DFT results

r2SCAN meta-GGA gives Th-doped Ir Σ5 (210)[001] symmetric tilt grain boundary (fcc) (one solute atom per 0.83 nm²) (remark: this method missed its lab check) a min E_seg vs. substitutional solute in bulk Ir (E_seg < 0: segregation favored) of -3.05 eV. r2SCAN meta-GGA predicts that interfacial Si in the Ir(111)/Ti-TiN(111) coincidence interface (Ti-terminated TiN) (substituting on the most compressed Ir site, one solute atom per 1.02 nm², matched at 16:13 surface cells, rotated by 13.9°, TiN strained by 0.8% and 0.8%) (remark: not checked against measurements; an idealized interface, with no sites tried inside the TiN) has an energy of the segregated solute minus that of the solute on a substitutional site in bulk Ir of -0.04 eV. r2SCAN meta-GGA gives Cl segregated to the Ir(111)/Ru(0001) coherent interface (one solute atom per 0.77 nm², matched at 1:1 surface cells, rotated by 0°, Ru strained by 0.5% and 0.5%) (remark: not checked against measurements; an idealized interface, with no sites tried inside the Ru) a min E_seg vs. substitutional solute in bulk Ir (E_seg < 0: segregation favored) of -0.70 eV. RPBE gives interfacial P in the Ir(111)/SiO2(0001) coincidence interface (crystalline SiO2, α-quartz structure, O-terminated) (one solute atom per 0.83 nm², matched at 13:4 surface cells, rotated by 13.9°, SiO2 strained by -0.4% and -0.4%) (remark: not checked against measurements; an idealized interface, with no sites tried inside the SiO2; the partner has distorted) a min E_seg vs. substitutional solute in bulk Ir (E_seg < 0: segregation favored) of -3.40 eV. RPBE predicts that interfacial S in the Ir(111)/Ta-TaN(0001) coincidence interface (Ta-terminated TaN, WC structure type) (one solute atom per 1.02 nm², matched at 16:13 surface cells, rotated by 13.9°, TaN strained by 2.7% and 2.7%) (remark: not checked against measurements; an idealized interface, with no sites tried inside the TaN) has a min E_seg vs. substitutional solute in bulk Ir (E_seg < 0: segregation favored) of -0.97 eV. r2SCAN meta-GGA predicts that O at the Ir(111)/β-Si3N4(0001) coincidence interface (substituting on the most compressed Ir site, one solute atom per 1.60 nm², matched at 25:3 surface cells, rotated by 30°, Si3N4 strained by 3.2% and 3.2%) (remark: not checked against measurements; an idealized interface, with no sites tried inside the Si3N4; the solute relaxes over 1 Å off that site) has an energy of the segregated solute minus that of the solute on a substitutional site in bulk Ir of -3.92 eV. r2SCAN meta-GGA predicts that Cl at the coincidence interface of Ir(111) with Al-terminated α-Al2O3(0001) (substituting on the most compressed Ir site, one solute atom per 0.77 nm², matched at 3:1 surface cells, rotated by 30°, Al2O3 strained by -1.1% and -1.1%) (remark: not checked against measurements; an idealized interface, with no sites tried inside the Al2O3; the cell's two interfaces act on each other across the thin layer) has an energy of the segregated solute minus that of the solute on a substitutional site in bulk Ir of -0.63 eV. r2SCAN meta-GGA predicts that F at the Ir(111)/3C-SiC(111) coincidence interface with Si-terminated SiC (most stable interstitial site, one solute atom per 0.77 nm², matched at 4:3 surface cells, rotated by 30°, SiC strained by 1.9% and 1.9%) (remark: not checked against measurements; an idealized interface, with no sites tried inside the SiC) has an energy of the segregated solute minus that of the solute on a substitutional site in bulk Ir of -1.33 eV. RPBE gives interfacial Cl in the Ir(111)/bcc-Ta(110) coincidence-lattice supercell (one solute atom per 0.77 nm², matched at 6:5 surface cells, rotated by 19.5°, Ta strained by 0.8% and -1.3%) (remark: not checked against measurements; an idealized interface, with no sites tried inside the Ta) a min E_seg vs. substitutional solute in bulk Ir (E_seg < 0: segregation favored) of -1.74 eV.